Computed values

1. cleavage of CH$_{3}$CCHC* into CH$_{2}$CCHC* and H* on the Al/Cu-terminated (101) surface of θ-phase CuAl$_{2}$: RPBE//rev-vdW-DF2 energy barrier for the surface reaction from the adsorbed initial state 1.63 eV
2. monoclinic HfO2 (P21/c), Ti on Hf's site next to Y on Hf's site, charge 0, spin 1/2, about C1 symmetry, nucleus: Hf with 7 O at 2.01 to 2.28 Å, 2.16 Å from the atom with the most spin: HSE06 hybrid DFT (remark: a lower, rearranged state exists) ∫(ρ↑ − ρ↓) dV over the atom's Voronoi cell -0.005 electrons, atomic d spin population ρ$_{d}$ (PAW sphere) -0.005 electrons
3. quartz (silica) (P3$_{2}$21, No. 154), S$_\text{O}$-Zr$_\text{Si}$ associate, overall spin moment 0 μB when the defect charge is 0, 1 μB when it is -1: DD-r2SCAN (remark: such values missed their lab check) spectral width of the emission at T = 0 K (h⁺ capture, initial q = -1) 0.58 eV
4. supported cluster of 4 tin atoms on bare β-Si$_{3}$N$_{4}$(0001), most stable configuration found, no reaction with the surface: HSE06+D3(BJ)//r2SCAN+rVV10 (remark: the same calculation in r2SCAN+rVV10 missed its lab check; the surface is metastable, as it has a lower form) energy released per atom when isolated adatoms aggregate into the cluster (positive if exothermic) 0.40 eV, mean adsorption energy per atom relative to free atoms (positive = exothermic) 4.53 eV, energy required to break up into separate 2- and 2-atom clusters on the surface 0.55 eV
5. amorphous mixed oxide of indium, gallium and zinc in the atomic proportions 1:4:1, O atom (bonded to 4 Ga; to 3 Ga without the defect; 3.81 Å from the defect) at an O vacancy holding one H (charge -1; as H on metal; the missing O was bonded to 1 In, 1 Ga and 2 Zn; nearest metals Zn at 1.9 Å, Zn at 2.0 Å, Ga at 2.2 Å, In at 2.2 Å and Ga at 3.4 Å): r2SCAN meta-GGA (remark: not checked against measurements; a learned potential made the glass; metals trap two of the electrons, and in HSE06 such forms are almost never as stable as charge +1; includes a lasting rearrangement of the glass; without the cell's charged background, about 0.2 eV higher per unit of positive charge; with the core hole its sign may differ) O 1s BE shift (initial state only) vs. mean O BE of the defect-free film 0.26 eV, initial-state ΔBE(O 1s) vs. the same atom without the defect -0.08 eV
6. one Au adatom at the triangular-microfaceted B step of the Ti(0001) surface: transition-state theory on PBEsol (remark: the same calculation in r2SCAN+rVV10 missed its lab check on barriers) rate constant k(25 °C) per path for descent of the step by hopping 0.031 s⁻¹, rate constant k(100 °C) per path for descent of the step by hopping 18 s⁻¹, rate constant k(250 °C) per path for descent of the step by hopping 24000 s⁻¹, rate constant k(400 °C) per path for descent of the step by hopping 1.3e+06 s⁻¹
7. zeta-niobium pentoxide, point defect Au$_\text{i}$: G0W0 from r2SCAN + r2SCAN relaxation energies (remark: a lower state may be missing; spin-orbit coupling matters here, and is left out; less sure for a partly filled d or f shell; an unsure finite-size correction; the host's gap is unsure; not converged with the cell's size; not checked against measurements) (+3/+5) defect level above the top of the valence band 1.21 eV
8. a-Ga-Zn-O (cation ratio Ga:Zn = 1:5), O atom (bonded to 1 Ga and 2 Zn; 3.33 Å from the defect) at an O vacancy holding one H (charge +1; as H on metal; the missing O was bonded to 1 Ga and 2 Zn; nearest metals Ga at 1.7 Å, Zn at 1.9 Å, Zn at 2.1 Å, Ga at 3.2 Å and Zn at 3.2 Å): HSE06 on r2SCAN geometries (remark: such values missed their lab check; a learned potential made the glass) ¹⁷O quadrupole coupling constant (C_Q) 4.95 MHz